{"compound": "TiPt3S3TeSe4", "space_group": "Cm, #8", "method": "vdW-DF", "remark": "doubtful: it includes the strain energy of another functional's geometry", "ΔE_mix vs. Cm TiPt3S3Se5 and Cm TiPt3S3Te5 [meV atom⁻¹]": -2.682}